According to AK13, Al2TeSe4 [No. 87] has a computed bandgap of 2.10 eV. According to SCAN, WSTe [No. 216] (cell parameters taken from SnSTe) has a density of states within about 0.4 eV of the Fermi energy of 0.818 states/eV per atom. At the HSE level, RuAl2 [No. 70] shows a wavenumber of the lowest-lying optical phonon at the Brillouin zone centre (negative if imaginary) of 134.5 cm⁻¹. According to HSE, Al3P2Sb [No. 115] (remark: without LO-TO splitting) has a top zone-centre optical mode of 451 cm⁻¹. According to LDA, AgCuGa2Te2S2 [C2] has a mean atomic volume of 23.1 Å3/atom. At the r²SCAN level, Cs2RbPF6 [No. 225] shows a wavenumber of the lowest-lying optical phonon at the Brillouin zone centre (negative if imaginary) of -209.3 cm⁻¹, a ⟨ε∞⟩ of 2.457, a n∞ (orientational average) of 1.567 and an optical birefringence (extraordinary minus ordinary) of 0.000. At the evGW0@r2SCAN level, Cs2AgIrCl6 [No. 164] shows a computed minimum direct band gap of 4.953 eV. According to r2SCAN+D3(BJ), Zr3SeS5 [No. 146] ((0001) biaxial strain, ε = +0.5%) has a mean atomic volume of 23.4 Å3/atom. According to HSE12, Mg2SiO4 [No. 36] ((001) biaxial strain, ε = +1.2%) has a computed minimum direct band gap of 7.154 eV. When unstrained Mg2SiO4 (forsterite, Pnma) is measured, the band gap is 7.8 eV. According to HSE, BaMgGe [No. 216] has a computed bandgap of 0.45 eV. At the GGA-PBEsol level, RbMgTlF4 [No. 107] (remark: without LO-TO splitting) shows a top zone-centre optical mode of 430 cm⁻¹. At the PET-MAD-S 1.6 (machine-learned potential) level, Bi2GeS [No. 122] (cell parameters taken from Tl2GeS) shows a wavenumber of the lowest-lying optical phonon at the Brillouin zone centre (negative if imaginary) of -146.0 cm⁻¹.